Calculations on S2Se6Ta4Ti (P6_3/mmc) with r2SCAN+rVV10 yield a cell volume per atom of 20.2 Å3/atom.
Calculations on AlGe5 (Pmma) with r²SCAN yield a cell volume per atom of 21.8 Å3/atom.
Calculations on B4C4Ca3Fe2P2 (Ccce) with r²SCAN yield a cell volume per atom of 12.5 Å3/atom.
Calculations on LiMnP (P4/nmm) with r²SCAN yield a cell volume per atom of 16.4 Å3/atom.
With r²SCAN, we obtain for C2Mn2Mo (Cmcm) a cell volume per atom of 10.7 Å3/atom.
With r2SCAN+rVV10, we obtain for Y2ZrGeTe6 (R-3m) a cell volume per atom of 32.0 Å3/atom.
Calculations on MoN2Y (Pnma) with r²SCAN yield a cell volume per atom of 12.0 Å3/atom.
Calculations on Cu3Ni2Pd4 (I4/mmm) with r²SCAN yield a cell volume per atom of 12.9 Å3/atom.
With r2SCAN+rVV10, we obtain for dicopper telluride (P2_1/c) a cell volume per atom of 18.8 Å3/atom.
With r2SCAN+U, we obtain for MoO12V5 (I4_1md) a cell volume per atom of 10.1 Å3/atom.
With r²SCAN, we obtain for Ca2CoFe2N3 (Cc) a cell volume per atom of 13.5 Å3/atom.
With r2SCAN+U, we obtain for Ni2O5Rh2 (C2/m) a cell volume per atom of 10.4 Å3/atom.